Calculated properties

Compound & Case & Method & Remark & Result \\
\hline
β-Si3N4(0001) surface with 6.0 OH groups and 6.0 NH groups per nm² & etch step (*N)2SiF2 + H2O(g) → (*N)SiF2(OH) + *NH (H2O breaking the Si-N back bond; once the site has reacted with 1 HF; the site also has a dative bond to *NH2), in-plane cell area of 1.50 nm² & transition-state theory on rev-vdW-DF2//r2SCAN+rVV10 & r2SCAN+rVV10 missed its lab check on barriers; the surface is metastable, as it has a lower form & log10(r/s⁻¹) for barrier crossing per vacant site from the gas at 1 Torr and 250 °C -0.9; log10(r/s⁻¹) for barrier crossing per vacant site from the gas at 1 Torr and 600 °C 0.1; log10 k (k in s⁻¹, reaction from the adsorbed state, 25 °C) -3.9; log10 k (k in s⁻¹, reaction from the adsorbed state, 250 °C) 2.9; log10 k (k in s⁻¹, reaction from the adsorbed state, 600 °C) 6.5 \\
clean Si(001)-2×1, with one Ge atom just under the site & reaction GeH4(g) → GeH3* + H* (dissociative adsorption) at the two atoms of one dimer (bare Si and bare Si), 2.36 nm² cell & transition-state theory on rev-vdW-DF2//r2SCAN+rVV10 & r2SCAN+rVV10 missed its lab check on barriers & log10(rate/s⁻¹) per free site from the gas at 1 Torr, 400 °C 2.9; log10(rate/s⁻¹) per free site from the gas at 1 Torr, 600 °C 2.9; log10(rate/s⁻¹) per free site from the gas at 1 Torr, 800 °C 3.0; log10(rate/s⁻¹) per free site from the gas at 1 Torr, 1000 °C 3.1; log10 of the surface reaction rate constant in s⁻¹, starting from the adsorbed state, at 400 °C 9.6; log10 of the surface reaction rate constant in s⁻¹, starting from the adsorbed state, at 600 °C 10.2 \\
amorphous SiO2 surface with 4.1 OH nm⁻² & etch step (*O)3SiF + HF(g) → (*O)2SiF2 + *OH (HF breaking the Si-O back bond), 1.45 nm² cell, Si site starting with one 1.59 Å bond to F and 1.60, 1.63 and 1.63 Å bonds to O & transition-state theory on ωB97M-V//r2SCAN+rVV10 & r2SCAN+rVV10 missed its lab check on barriers; one patch of a glass that a learned potential made; one site of one small amorphous model; the reference surface relaxed to a lower form; the surface is metastable, as it has a lower form & log10(rate/s⁻¹) per free site, from the gas at 1 Torr and 25 °C -9.0; log10(rate/s⁻¹) per free site, from the gas at 1 Torr and 250 °C -4.0; log10(rate/s⁻¹) per free site, from the gas at 1 Torr and 600 °C -1.3; log10 of the surface reaction rate constant in s⁻¹ at 25 °C, from the adsorbed state -7.0; log10 of the surface reaction rate constant in s⁻¹ at 250 °C, from the adsorbed state 1.2; log10 of the surface reaction rate constant in s⁻¹ at 600 °C, from the adsorbed state 5.6 \\
Ge(110):H (1 H per top Ge) & etch step (*Ge)(*GeH)2GeH + H2O(g) → (*Ge)(*GeH)GeH(OH) + *GeH2 (H2O breaking the Ge-Ge chain bond), in-plane cell area of 1.36 nm² & transition-state theory on r2SCAN+rVV10 & this method missed its lab check on barriers & log10(r/s⁻¹) for barrier crossing per vacant site from the gas at 1 Torr and 25 °C -24.8; log10(r/s⁻¹) for barrier crossing per vacant site from the gas at 1 Torr and 250 °C -13.1; log10(r/s⁻¹) for barrier crossing per vacant site from the gas at 1 Torr and 600 °C -6.7; log10 k (k in s⁻¹, reaction from the adsorbed state, 25 °C) -18.4 \\